Simulation summary

According to LAK on r2SCAN geometries, an O atom (neighbours Zn at 1.90 Å (which has 4 O), In at 2.06 Å (5 O), In at 2.11 Å (4 O); 2.69 Å from the defect) at an O vacancy holding one H (charge 0; as H on metal; the missing O was bonded to 1 In, 1 Ga and 1 Zn; nearest metals Ga at 1.7 Å, Zn at 1.9 Å, Zn at 2.9 Å, In at 3.1 Å and In at 3.6 Å) in low-density amorphous InGaZnO4 (5.24 g/cm³) (remark: not checked against measurements; a learned potential made the glass; it may ionize in a larger cell) has an isotropic ¹⁷O hyperfine coupling of -94.0 MHz, a principal ¹⁷O hyperfine value (smallest in size) of -85.0 MHz, a principal ¹⁷O hyperfine value (middle in size) of -85.0 MHz and a principal ¹⁷O hyperfine value (largest in size) of -112 MHz.
According to r2SCAN+rVV10, the reaction [C5H7O2]* + Hf(OtBu)4 → OtBu* + [C5H7O2]Hf(OtBu)3 (Hf(OtBu)4 = tetrakis(tert-butoxo)hafnium) at a full inhibitor layer of acetylacetone (enol) (bound by Hacac + NH2* → C5H7O2* + NH3; 3.4 per nm²) on a-Si3N4 surface bearing 4.3 NH2 groups and 4.3 NH groups per nm² (surface cell area 1.16 nm²) (remark: not checked against measurements; crowded by its periodic images; from a constrained structure, not a true saddle; its edge-sharing tetrahedra may be unusually reactive; one patch of a glass that a learned potential made; the slab has a lower form) has an activation barrier (from the adsorbed state) of 7.09 eV.
According to r2SCAN on r2SCAN+rVV10 geometries, reacted Ta(NMe2)5 (split into C8H24N4Ta (on Mo) and C2H6N (on Mo)) on clean Mo(110) (surface coverage 0.89 nm⁻²) (remark: other products may be lower) has a work function with the adsorbate of 3.04 eV.
According to ωB97M-V/SMD//B3LYP-D4 with 12 explicit outer waters plus a DLPNO-CCSD(T) correction found without them, the aqueous equilibrium H4P2O7 ⇌ H3P2O7⁻ + H⁺ (ligand, in any protonation state: pyrophosphate) (remark: the method's mean absolute error on like measurements is 1.0 log units; a species often fell apart among outer waters) has a pKa at 25 °C of -2.0.
At the r2SCAN ΔSCF level, Se on Si's site next to Se on Si's site in diamond cubic Si (space group Fd-3m) (charge 0, atom: Si with 3 Si at 2.32 to 2.34 Å and 1 Se at 2.41 Å, 2.4 Å from the defect) (remark: such values missed their lab check; one k-point can split like atoms by about 0.3 eV; the frozen core may make Si's shifts 10 to 20% too large; less sure, as charge may have moved towards the hole) shows a core-level Si 2p binding-energy shift (relative to the perfect crystal) of 0.29 eV and a final-state (screening) part of the Si 2p shift (relative to the perfect crystal) of -0.35 eV.
At the rev-vdW-DF2//r2SCAN+rVV10 level, the reaction Ru(C6H6)(chd) → Ru(C6H6)* + chd (with further changes of bonds; Ru(C6H6)(chd) = (benzene)(1,3-cyclohexadiene)ruthenium) on amorphous Al2O3 surface bearing 7.2 OH groups per nm² (surface cell area 1.11 nm²) (remark: not checked against measurements; one patch of a glass that a learned potential made; other bonds change too; the slab has a lower form) shows a reaction energy (from the separated reactants to the adsorbed products) of -0.22 eV, a reaction energy (from the separated reactants to the separated products) of 0.27 eV and a desorption energy of the gaseous product of 0.49 eV.
According to RPBE on r2SCAN geometries, vacancy-mediated migration of Cu in Nb2N (niobium subnitride) (space group P-31m) (replacing niobium, with a niobium-site vacancy as its partner) (remark: not checked against measurements) has a solute-vacancy binding energy (positive if they attract) of 0.15 eV.
According to optB88-vdW//rev-vdW-DF2, the (100) face of CoSi2 (cobalt disilicide) (space group Fm-3m) (outer planes as cut: Co/Si2/Co/Si2 at depths of 0.0/1.3/2.7/4.0 Å) (remark: not checked against measurements) has a surface energy (at mid-range chemical potentials) of 2.73 J/m2.
According to RPBE//rev-vdW-DF2, CH2C(C)CH(a) → CH2C(C)C(a) + H(a) on the Ru(10-15) facet has an activation barrier from the adsorbed reactant of 0.69 eV.
According to HSE06 on r2SCAN+rVV10 geometries, wurtzite Zn0.67Mg0.33O doped with 8.33% Sr on the cation sites (zero external stress, single Zn28Mg16Sr4O48 SQS cell, lowest-lying free (unconstrained) switching path found, 48-f.u. cell) has a theoretical band gap (at the transition state) of 3.37 eV.
According to DFT-LDA, antipolar orthorhombic (Pbca) HfO2 (clamped to the polar phase's (011) plane at +3% biaxial strain, in its own lowest orientation) (remark: not checked against measurements) has a shortest edge of the pseudocubic cell of 4.958 Å, a middle edge of the pseudocubic cell of 5.029 Å and a longest edge of the pseudocubic cell of 5.338 Å.
At the r2SCAN on r2SCAN+rVV10 geometries level, a C atom (in a molecule with no bond to the surface; bonded to 3 H and N; one of 6 alike) of intact adsorbed ZrCp(NMe2)3 on CH3-terminated amorphous SiO2 (4.1 Si-CH3 nm⁻²) (surface coverage 0.69 nm⁻²) (remark: one small patch, and a learned potential made the glass) shows a Bader charge of C (ground state) of 0.33 e, a Bader charge of C (with the core hole, counting its charge) of -0.76 e, an adsorbate's gain of Bader electrons with the core hole (which overstates the charge transfer) of 0.04 and a range of the initial-state C 1s shifts over the like atoms (highest less lowest) of 0.19 eV.
According to HSE06 on r2SCAN geometries, Be-doped GaN (P63mc, 2.78% of Ga sites substituted, 1.2×10²¹ cm⁻³) (periodic charge-neutral doping, pristine r2SCAN lattice constants, SOC not included) (remark: this method missed its lab check) has a rise of the absorption edge (undoped host with as many holes in rigid bands) of 0.297 eV, an optical effective mass (undoped host with as many holes in rigid bands) of 1.36 m_e and a unscreened plasma energy (undoped host with as many holes in rigid bands) of 1.11 eV.
According to RPBE on r2SCAN geometries, Na_Ta substitutional defect in amorphous Ta50C25N25 (site-averaged) (remark: not checked against measurements; a learned potential made the glass) has a substitution energy (against bulk Na and bulk Ta) of 2.34 eV.
According to ωB97X-D3(BJ), gaseous GeCl(NH2)2⁻ (singlet, anion of: diamidochlorogermanium) has a Ge-Cl distance of 2.469 Å, a Ge-N distance (center to ligand) of 1.905 Å, a Cl-Ge-N angle of 96 degrees and a N-Ge-N angle of 95 degrees.
At the ωB97M-V/SMD//B3LYP-D4 with no outer waters level, the monocation [Fe(C5H7O2)(H2O)4]⁺ in water solution (octahedral, quintet, ligand bound by 2 carbonyl O; ligand, in any protonation state: acetylacetonate) shows an intrinsic atomic orbital charge on Fe of 1.42 e, an intrinsic atomic orbital charge on the acetylacetonate ligand of -0.74 e, a mean intrinsic atomic orbital charge per water ligand of 0.08 e, an intrinsic atomic orbital charge on the most positive H of 0.432 e and a spin population on Fe of 3.77.